Calculated properties

Y₃Te₄ in C2/m, monoclinic / r²SCAN+rVV10 / bulk modulus B_0: 51 GPa
Fe₂P₂O₇ in P1̄, triclinic / r²SCAN+U / bulk modulus B_0: 110 GPa
TmCo4B in P6/mmm / r2SCAN / bulk modulus B_0: 174 GPa
FeSbSe in P2₁/c, monoclinic / r²SCAN+rVV10 / bulk modulus B_0: 123 GPa
Lu₂MgTe₄ in Fd3̄m, cubic / r2SCAN / bulk modulus B_0: 45 GPa
ScTi3N4 in Pm-3m / r2SCAN / bulk modulus B_0: 273 GPa
TlGeF₃ in P1, triclinic / r²SCAN+rVV10 / bulk modulus B_0: 15 GPa
NbReSi in Ima2, orthorhombic / r2SCAN / bulk modulus B_0: 259 GPa
KBaYB₆O₁₂ in R3, rhombohedral / r2SCAN / bulk modulus B_0: 49 GPa
La2Ce2O7 in Fd-3m / r2SCAN / bulk modulus B_0: 140 GPa
VP₂O₆ in C2/c, monoclinic / r²SCAN+U / bulk modulus B_0: 89 GPa
Ta₃Al in Cmcm, orthorhombic / r2SCAN / bulk modulus B_0: 189 GPa
Li2Ni5O9 in P1 / r2SCAN / bulk modulus B_0: 118 GPa
RuGe₂ in C2/m, monoclinic / r2SCAN / bulk modulus B_0: 158 GPa
MoOF₃ in P2₁/c, monoclinic / r2SCAN / bulk modulus B_0: 15 GPa
Er₄Ni₃Si in Pmm2, orthorhombic / r2SCAN / bulk modulus B_0: 87 GPa